Simulation summary

crystal & space group & case & method & remark & result & experiment \\
\hline
tin silicide (Sn7Si5) & P3m1 & (0001) in-plane biaxial strain of -2% & DFT (PBE) & doubtful & ΔE vs. the undeformed cell 7.463 meV atom⁻¹ & - \\
tantalum niobium phosphide (Ta2NbP3) & P-62c & - & PET-OMat-S (machine-learned potential) & - & minimum optical phonon frequency ω_min at the Γ point (imaginary modes negative) -64.71 1/cm & - \\
ordered AlP0.5As0.5 & P-4m2 & - & SevenNet-0 (machine-learned potential) & - & isotropic shear modulus μ (Hill approximation) 35.94 GPa; isotropic Young's modulus in the Voigt–Reuss–Hill (VRH) scheme 94.19 GPa; C11 134.4 GPa; C12 43.34 GPa; C13 66.41 GPa; C33 124.1 GPa & - \\
TiSnSe4 & - & sheet, +2.4% biaxial strain in its plane & LDA (VWN) & doubtful & DOS within ~0.2 eV of E_F 0.270 states/eV per atom & - \\
ordered SnS0.5Se0.25Te0.25 & C2/m & (100) in-plane biaxial strain of +1%, no out-of-plane cell relaxation & r2SCAN meta-GGA & - & theoretical electronic band gap 0.00 eV & - \\
indium gallium phosphide (In2GaP3) & I-4m2 & - & PBEsol+D3 & - & minimum optical phonon frequency ω_min at the Γ point (imaginary modes negative) 59.48 1/cm & - \\
lutetium niobium selenide (LuNbSe6) & Pm & under 1 GPa pressure & DFT (PBEsol) & - & DOS within ~0.2 eV of E_F 0.247 states/eV per atom & - \\
GeSi2O6 & C2 & (001) in-plane biaxial strain of -0.5% & r2SCAN meta-GGA & - & electron effective mass 0.52 mₑ & - \\
NbRu3O8 & R-3 & -3.6% uniaxial strain along [1-100] & GFN1-xTB (tight binding) & - & ΔE vs. the undeformed cell 4.956 meV atom⁻¹; uniaxial stress σ (positive in tension) -5.335 GPa & - \\
strontium ruthenium tin oxide (Sr2RuSnO6) & I4/m & - & DFT (PBE) & - & ΔH_f -1.94 eV atom⁻¹ & - \\
potassium lithium vanadium sulfide (K2LiVS4) & Fddd & (001) in-plane biaxial strain of -2% & DFT (PBEsol) & - & maximum first-shell V–neighbour separation r_max 2.146 Å; strain along the (001) plane normal 1.340 % & - \\
Fe2In2CSe & P4mm & (001) in-plane biaxial strain of -0.8% & PET-OMat-S (machine-learned potential) & - & ΔE vs. the undeformed cell 1.390 meV atom⁻¹; average in-plane stress (tensile positive) -1.511 GPa & - \\
InSbS3 & C2/m & - & r²SCAN+rVV10 & doubtful & DOS within ~0.2 eV of E_F 0.154 states/eV per atom & - \\
alpha-Pd3Nb & - & (100) in-plane biaxial strain of -2.4% & DFT (PBEsol) & - & DOS within ~0.2 eV of E_F 0.464 states/eV per atom; avg. Fermi velocity v_F 4.567 10⁵ m/s; ΔE vs. the undeformed cell 16.82 meV atom⁻¹; average in-plane stress (tensile positive) -7.640 GPa & - \\
tantalum vanadium oxide (Ta3VO10) & Pm & - & SCAN & doubtful & electron effective mass 2.69 mₑ & - \\
AlB2-type VB2 & P6/mmm & -3% biaxial strain in the (0001) plane & DFT (PBE) & - & minimum optical phonon frequency ω_min at the Γ point (imaginary modes negative) 490.3 1/cm & - \\
hafnium silicide (HfSi) & F-43m & - & PET-OMat-S (machine-learned potential) & - & ΔH_f 0.50 eV atom⁻¹ & HfSi (Pnma): formation enthalpy -142.26 kJ/mol \\
copper bismuth sulfide (CuBi2S4) & - & sheet & DFT-LDA & - & WF 6.10 eV & - \\
titanium tantalum aluminum carbide (Ti3Ta3Al2C4) & P-3m1 & (11-20) in-plane biaxial strain of -0.8% & optB88-vdW & - & DOS within ~0.4 eV of E_F 0.293 states/eV per atom & - \\
Pd-Cu compound Pd3Cu & Cmmm & (001) in-plane biaxial strain of -1.6% & DFT (PBEsol) & - & maximum first-shell Cu–neighbour separation r_max 2.753 Å; strain along the (001) plane normal 1.750 % & - \\
strontium niobium nickel oxide (SrNbNi4O8) & P4/m & - & PBE+U & - & atomic volume 12.0 Å^3/atom & - \\
TaZrSiGe & Pmm2 & - & DFT (PBE) & - & atomic volume 17.7 Å^3/atom & - \\
KLaCrO4 & I4mm & - & HSEsol & - & largest on-site spin moment 2.039 μ_B & - \\
CdZnSeTe & Pm & +2% biaxial strain in the (001) plane & HSE06@PBE & - & theoretical electronic band gap 1.29 eV & - \\